Computed values

LAK on r²SCAN geometries run on a-InGaO (In:Ga = 1:2), O atom (bonded to 2 In and 1 Ga; 3.89 Å from the defect) at an O vacancy (charge 0; the missing O was bonded to 3 Ga; nearest metals Ga at 1.5 Å, In at 2.2 Å, Ga at 2.8 Å, Ga at 2.9 Å and Ga at 3.4 Å) (remark: such values missed their lab check; a learned potential made the glass) finished: C_Q (e²qQ/h) of ¹⁷O = 5.52 MHz
r2SCAN meta-GGA run on a-InGaO (In:Ga = 1:5), O atom (bonded to 1 In and 2 Ga; 3.62 Å from the defect) at an O vacancy (charge +2; the missing O was bonded to 2 Ga; nearest metals Ga at 2.7 Å, Ga at 2.7 Å, Ga at 2.9 Å, Ga at 2.9 Å and Ga at 3.4 Å) (remark: such values missed their lab check; a learned potential made the glass; includes a lasting rearrangement of the glass) finished: C_Q (e²qQ/h) of ¹⁷O = 6.05 MHz, η (EFG) = 0.40
HSE06 on r²SCAN geometries run on a-InGaO (In:Ga = 1:1), O atom (bonded to 3 In; 3.56 Å from the defect) at interstitial H (charge -1; as a hydroxyl; nearest metals Ga at 2.3 Å, In at 2.6 Å, In at 2.7 Å, Ga at 2.7 Å and Ga at 2.7 Å) (remark: such values missed their lab check; a learned potential made the glass; metals trap two of the electrons, and in HSE06 such forms are almost never as stable as charge +1; includes a lasting rearrangement of the glass; the sign means little, as η is near 1) finished: C_Q (e²qQ/h) of ¹⁷O = -3.84 MHz
r2SCAN meta-GGA run on InGaZnO4 in a low-density amorphous state at 5.24 g/cm³, O atom (bonded to 2 In and 1 Zn; 2.62 Å from the defect) at interstitial H (charge -1; as a hydroxyl; nearest metals Zn at 2.5 Å, Zn at 2.6 Å, In at 2.8 Å, Ga at 2.9 Å and Zn at 3.1 Å) (remark: such values missed their lab check; a learned potential made the glass; the structure isn't a minimum in HSE06; metals trap two of the electrons, and in HSE06 such forms are almost never as stable as charge +1) finished: C_Q (e²qQ/h) of ¹⁷O = 4.72 MHz, η (EFG) = 0.56